Simulation summary

iridium oxide [No. 136], diffusion of interstitial Ga / r2SCAN meta-GGA (remark: not checked against measurements) / diffusion barrier along [001]: 0.30 eV / 3D migration barrier: 1.88 eV / highest saddle-point energy along the Ga diffusion path relative to bulk Ga: 2.14 eV
diffusion of the pair of substitutional Mn and a vacancy on Ti sites along the (131) twin boundary in C54 TiSi2, cell setting with a < b < c / r2SCAN meta-GGA (remark: not checked against measurements; a lower path may exist) / migration energy barrier in the [10-1] direction: 3.96 eV / in-plane diffusion barrier normal to [10-1]: 4.52 eV / excess migration barrier over bulk for the easiest direction: -0.07 eV / migration barrier in the easiest direction minus the bulk's, plus the segregation energy: -1.35 eV
Ti [P63/mmc], Os migration by the vacancy mechanism, on Ti's site, paired with a vacancy of Ti / optB86b-vdW on r2SCAN geometries (remark: not checked against measurements; a lower path may be missing) / migration energy in the (001) plane: 0.89 eV / upper bound on the barrier to 3D long-range migration, Em: 1.02 eV / highest saddle-point energy for solute jumps, relative to the most stable solute–vacancy pair: 0.89 eV
tungsten carbide [No. 187], Ti diffusing by the vacancy mechanism, substituting for W, as a complex with a vacant W site / RPBE on r2SCAN geometries (remark: not checked against measurements; activation energies built on it missed their lab check) / migration energy in the (001) plane: 3.78 eV / upper bound on the barrier to 3D long-range migration, Em: 4.03 eV / highest saddle-point energy for solute jumps, relative to the most stable solute–vacancy pair: 2.14 eV
palladium silicide [No. 189], diffusion of interstitial W / optB86b-vdW on r2SCAN geometries (remark: not checked against measurements; a lower, disordered structure isn't counted; the whole cell distorts, so it may depend on the cell's size) / migration energy in the (001) plane: 1.91 eV / 3D migration barrier: 2.30 eV / highest saddle-point energy along the W diffusion path relative to bulk W: 4.70 eV
TaN [P-62m], Ni migration by the interstitial mechanism / optB86b-vdW on r2SCAN geometries (remark: not checked against measurements) / diffusion barrier along [001]: 1.80 eV / 3D migration barrier: 2.80 eV
pentatitanium trisilicide [No. 193], diffusion of interstitial vanadium / r2SCAN meta-GGA (remark: not checked against measurements) / diffusion barrier along [001]: 0.31 eV / 3D migration barrier: 2.18 eV / highest saddle-point energy along the V diffusion path relative to bulk V: 2.86 eV
Si vacancy on Ru/Si-terminated Pnma Ru2Si(100), bulk-truncated surface, most stable termination / RPBE (remark: the same calculation in r2SCAN missed its lab check on pure metals' adatoms; its lowest form is Ru vacancy plus Ru on Si's site; a lower path may exist; a lower form of the defect may exist; may depend on the cell's size; uses lower magnetic states in which it wasn't relaxed; this ideal face wouldn't be stable in equilibrium) / Em (⊥ [010]): 2.23 eV / diffusion activation energy Q = E_f + Em across [010], stoichiometric crystal at 300 °C: 3.47 eV / Em across [010] (from the lowest metastable state on the path): 2.06 eV
diffusion of the Ti vacancy along the coincidence interface of C54 TiSi2(001) with N-terminated wurtzite AlN(000-1), matched at 4:9 surface cells, rotated by 0.1°, AlN strained by 2.5% and 1.9%, with a the shortest axis and c the longest / RPBE (remark: the same calculation in r2SCAN missed its lab check; an idealized interface) / migration energy barrier in the [110] direction: 1.51 eV / in-plane diffusion barrier normal to [110]: 1.51 eV / excess migration barrier over bulk for the easiest direction: -2.06 eV / migration barrier in the easiest direction minus the bulk's, plus the segregation energy: -3.92 eV
zirconium disilicide [No. 63], W diffusing by the vacancy mechanism, replacing Zr, paired with a vacancy on the Zr sublattice, axis lengths c < a < b / r2SCAN meta-GGA (remark: not checked against measurements; an upper bound; activation energies built on it missed their lab check) / diffusion barrier along [100]: 4.72 eV / upper bound on Em for in-plane migration in (010): 4.94 eV / highest saddle-point energy for solute jumps, relative to the most stable solute–vacancy pair: 4.35 eV
PtAl2 [Fm-3m], Rh migration by the vacancy mechanism, on Al's site, paired with a vacancy of Al / r2SCAN meta-GGA (remark: not checked against measurements; activation energies built on it missed their lab check) / 3D migration barrier: 2.24 eV / highest saddle-point energy for solute jumps, relative to the most stable solute–vacancy pair: 2.24 eV
TiN [Fm-3m], Sb migration by the vacancy mechanism, on Ti's site, paired with a vacancy of Ti / RPBE on r2SCAN geometries (remark: not checked against measurements; activation energies built on it missed their lab check) / 3D migration barrier: 3.38 eV / highest saddle-point energy for solute jumps, relative to the most stable solute–vacancy pair: 2.35 eV
cubic boron nitride, diffusion of interstitial Si, path: the lowest for long-range travel, charge +2 / r2SCAN meta-GGA (remark: not checked against measurements) / diffusion barrier: 4.55 eV
3C-silicon carbide, diffusion of Si-site S via Si vacancies, path: the lowest for long-range travel, charge +1 / HSE06 hybrid DFT (remark: not checked against measurements) / diffusion barrier: 6.16 eV / migration volume ΔVm = ∂Em/∂P: 7.6 Å³ / dE_m/dε for in-plane biaxial strain, (001) plane (ε > 0 in tension, min. over orientations): -288 meV/% / highest slope of migration energy vs. tensile biaxial strain in the (001) plane among hop orientations: 132 meV/% / min. dE_m/dε over orientations (uniaxial stress ∥ [110], tensile ε > 0): -178 meV/% / highest change in migration barrier per unit tensile strain over all orientations, uniaxial stress along [110]: 141 meV/%
Ag [Fm-3m], Ru migration by the vacancy mechanism, on Ag's site, paired with a vacancy of Ag / PBEsol on r2SCAN geometries (remark: not checked against measurements) / 3D migration barrier: 1.41 eV / highest saddle-point energy for solute jumps, relative to the most stable solute–vacancy pair: 1.41 eV / vacancy–solute binding energy, positive for attraction: 0.04 eV
MoC [P-6m2], Fe migration by the interstitial mechanism / optB86b-vdW on r2SCAN geometries (remark: not checked against measurements) / migration energy in the (001) plane: 1.55 eV / upper bound on the barrier to 3D long-range migration, Em: 3.73 eV / highest saddle-point energy along the Fe diffusion path relative to bulk Fe: 6.96 eV